We ran detailed balance with unit sticking on optB88-vdW//rev-vdW-DF2 on Al(CH3)2I adsorbed on the Cu(111) surface (remark: the same calculation in rev-vdW-DF2 missed its lab check on binding energies) and found that its log10 k_des (s⁻¹) at 200 °C is -0.1, its log10 k_des (s⁻¹) at 300 °C is 2.8 and its log10 k_des (s⁻¹) at 400 °C is 4.9. We ran HSE06 on r2SCAN+rVV10 geometries on LaInO3 (4H) (P31c phase, no external stress) (remark: not checked against measurements; the 4H hexagonal cell is probably only metastable; the 4H hexagonal cell's phonons weren't tested) and found that its calculated energy gap is 4.47 eV. We ran ωB97M-V//ωB97X-D3(BJ) on the gas-phase dissociation InCl2(dmae) → InCl2 + dmae (dmae: 2-dimethylaminoethoxo) (remark: not checked against measurements) and found that its dissociation energy at 0 K is 4.02 eV. When substitutional Al on the Ni site in amorphous Ni60Nb40 (sample mean, one value per site) is calculated with RPBE on r2SCAN geometries (remark: not checked against measurements; a learned potential made the glass; only 2 sites gave a value), the substitutional formation energy referenced to bulk Al and bulk Ni is -0.17 eV. When B bound to the Si vacancy in titanium monosilicide (TiSi) (#62) is calculated with r2SCAN+rVV10 on rescaled r2SCAN geometries (remark: not checked against measurements), the log₁₀(N_vac/N_host) for a trapped B fraction of 0.5 at T = 100 °C is -52.5, the log₁₀(N_vac/N_host) for a trapped B fraction of 0.5 at T = 400 °C is -29.4 and the log₁₀(N_vac/N_host) for a trapped B fraction of 0.5 at T = 800 °C is -18.7. We ran r2SCAN on a single oxygen vacancy co-decorated with H and F near the amorphous SiO2/amorphous InGaZnO4 heterointerface (depth in a-InGaZnO4 = 1.3 Å, relative to interface 1) (remark: one site in one model; this method missed its lab check) and found that its O–H separation at charge state +2 is 1.024 Å, its harmonic O-H bond-stretching frequency, q = +2 is 2580 1/cm and its harmonic O-D stretch wavenumber at charge state +2 is 1878 1/cm. When a-In2O3:O_i (at a site where it rests at charge 0 as a peroxide ion, with O bonded to In at 2.24 Å, In at 2.37 Å, In at 2.47 Å, and O bonded to In at 2.28 Å, In at 2.29 Å, In at 2.31 Å) is calculated with HSE06 (remark: a learned potential made the glass; not checked against measurements, and a related check on crystals missed; one site in one model), the (0/2-) thermodynamic transition level above the valence band edge is 1.72 eV. When a 4-atom Rh cluster on α-cristobalite SiO2(101) with 2.4 OSiMe3 and 2.4 OH per nm² (lowest form found, unreacted with the surface) is calculated with rev-vdW-DF2 (remark: the same calculation in r2SCAN+rVV10 missed its lab check; may include a change of the surface itself; an atom lies within the surface; rests on an intact structure that is metastable against reacting with the surface), the E_f/atom, referenced to the bulk metal is 2.84 eV, the mean adsorption energy per atom relative to free atoms (positive = exothermic) is 3.28 eV and the energy required to break up into separate 2- and 2-atom clusters on the surface is 2.92 eV. When the F–vacancy complex (F(O)–V(La)) in A-type lanthanum oxide (minimum-energy configuration at every charge state) is calculated with HSE06 (remark: not checked against measurements), the E_f(strained) − E_f(unstrained) for q = -4 at E_F = E_VBM, hydrostatic ΔV/V_0 = +1.5% is -170 meV, the strain-induced shift in formation energy under -2% in-plane biaxial strain on (001), q = -4, E_F = E_VBM is 142 meV, the strain-induced shift in formation energy under +2% in-plane biaxial strain on (001), q = -4, E_F = E_VBM is -791 meV, the change in defect formation energy at -1% strain under uniaxial stress along [100] for charge state -4, most favorable orientation, Fermi level at the VBM is -119 meV and the change in defect formation energy at +1% strain under uniaxial stress along [100] for charge state -4, most favorable orientation, Fermi level at the VBM is -121 meV. We ran ωB97M-V//ωB97X-D3(BJ) on dissociative electron capture by gaseous RuF2Cl to give RuFCl + F⁻ (remark: not checked against measurements) and found that its thermochemical threshold at 0 K is 0.02 eV. We ran rev-vdW-DF2 on the reaction Ru(hfac)* + H* → Ru* + Hhfac* on Ru(0001) (Hhfac: hexafluoroacetylacetone (enol), hfac: hexafluoroacetylacetonate) (remark: this method missed its lab check; the saddle is only one stage's, and another may be higher; the barrier may be far too high, as the path may not begin at the reactant's lowest pose; DFT didn't follow the whole path) and found that its transition-state energy relative to the separately adsorbed reactants is 1.83 eV. We ran LC-ωPBE-D3(BJ)/SMD//B3LYP-D4 on aqueous-phase scission of the silicon–germanium bond in SiH(GeH3)(SiH3)-GeH3 (a molecular model for SiGe) by HF (3 additional explicit water molecules, 1 M etchant, associative mechanism) (remark: this method missed its lab check; in ωB97M-V/SMD it lies below a neighboring minimum, so is no barrier from that side) and found that its free energy of TS1 with respect to the isolated reactants at 25 °C (Si–F formation with 2 H transfers) is 83.6 kJ/mol and its free energy of the third activated complex (H transfer) relative to the sum of the individual reactant free energies at 25 °C is 105.3 kJ/mol. We ran transition-state theory with Eckart tunneling on ωB97M-V//ωB97X-D3(BJ) on the ligand redistribution Nb(CH3)3Cl2(g) + Si2H6(g) → NbH(CH3)3Cl(g) + SiH3SiH2Cl(g) (remark: not checked against measurements) and found that its log10 k_HPL at 100 °C (k in cm³/molecule/s) is -29.1, its log10 k_HPL at 200 °C (k in cm³/molecule/s) is -26.0, its log10 k_HPL at 300 °C (k in cm³/molecule/s) is -23.9 and its log10 k_HPL at 400 °C (k in cm³/molecule/s) is -22.5. We ran r2SCAN on an Au substitutional on Ga (Au(Ga)) in indium gallium zinc oxide (ZnInGaO4) (#160) (ordered cell, neutral defect) and found that its off-center displacement of Au is 0.33 Å. When the reaction NHNH* → 2 NH* on Rh(211) is calculated with r2SCAN+rVV10//rev-vdW-DF2 (remark: not checked against measurements; the slab's lower magnetic state isn't used), the reaction energy relative to isolated adsorbed species, without coadsorbate interactions is -1.07 eV. We ran r2SCAN+rVV10 on wurtzite AlN with O on 6.25% of the anion sites and compensating vacancies on 2.08% of the cation sites ((0001) film at -3% biaxial strain, Al47N45O3 cell, single domain) (remark: this method missed its lab check) and found that its effective thin-film piezoelectric coefficient d33,f (substrate-clamped, along the surface normal) is 2.21 pm/V. We ran RPBE//r2SCAN+rVV10 on the reaction Li* + F* + HNMe2(g) → Li(NMe2)* + HF(g) at a top Li atom (originally bonded to 5 F) on (100) facet of LiF (in-plane supercell area: 1.18 nm2) (remark: not checked against measurements) and found that its energy of reaction for ligand uptake is 3.16 eV. When the intrinsic stacking fault on (111) in BN (F-43m) (under 2% tensile biaxial strain in the plane, repeated every 48 Å) is calculated with HSE06 on r2SCAN geometries (remark: not checked against measurements), the calculated bandgap of the fault-free crystal is 5.694 eV. When a parallel bilayer of H-MoTe2 midway between AbA BcB and AbA CaC stacking (under a vertical pressure of 1 GPa, sites lettered from the bottom, anions in capitals) is calculated with HSE06-D3(BJ) on r2SCAN+rVV10 geometries (remark: not checked against measurements; sensitive to the layer spacing, which this method didn't relax), the enthalpy relative to AbA BcB stacking is 52.99 meV per unit cell. We ran r2SCAN-D4//ωB97X-D3(BJ) on the gas-phase dissociative ionization e⁻ + Ti(OMe)3(SMe) → Ti(OMe)3⁺ + SMe + 2 e⁻ (remark: not checked against measurements) and found that its thermochemical threshold at 0 K is 9.46 eV. When substitutional Cl on the O site in amorphous In-Zn-O (In:Zn = 2:1) (O site originally coordinated by three In (2.11, 2.14, 2.16 Å) and one Zn (2.39 Å), E_F at the CBM, referenced to ½Cl2 and ½O2) is calculated with DD-PBE0 (remark: a learned potential made the glass; not checked against measurements; one site in one model; includes a lasting rearrangement of the glass), the formation energy in charge state -1 is 2.32 eV. When F occupying the oxygen site in amorphous 2:1:1 In-Ga-Zn oxide (O site with d(O–Zn) = 1.97 Å and d(O–In) = 2.16, 2.18, 2.26 Å in the defect-free cell, ε_F at CBM, μ = ½E(F2) and ½E(O2)) is calculated with DD-PBE0 (remark: a learned potential made the glass; not checked against measurements; one site in one model), the formation energy in charge state +1 is -0.89 eV and the formation energy in charge state -1 is -0.09 eV. We ran r2SCAN on an O atom (bonded to 1 In and 3 Zn at 1.91 to 2.28 Å) in amorphous In-Ga-Zn-O (In:Ga:Zn = 3:1:1) (no defects, quench #1) (remark: such values missed their lab check; a learned potential made the glass; the sign means little, as η is near 1) and found that its ¹⁷O quadrupolar coupling constant C_Q is 2.83 MHz and its η_Q is 0.91. When oxygen vacancy in amorphous indium–gallium–zinc oxide (In:Ga:Zn atomic ratio 5:1:6) (independent structural model 6 with 162 atoms) is calculated with r2SCAN + transition-state theory (remark: a learned potential made the glass; not checked against measurements), the log₁₀ D_eff (cm² s⁻¹) at 100 °C, accounting for trapping in charge state 0, with the Fermi level at the conduction-band minimum is -13.4, the log₁₀ D_eff (cm² s⁻¹) at 200 °C, accounting for trapping in charge state 0, with the Fermi level at the conduction-band minimum is -10.9, the log₁₀ D_eff (cm² s⁻¹) at 300 °C, accounting for trapping in charge state 0, with the Fermi level at the conduction-band minimum is -9.3 and the log₁₀ D_eff (cm² s⁻¹) at 400 °C, accounting for trapping in charge state 0, with the Fermi level at the conduction-band minimum is -8.3.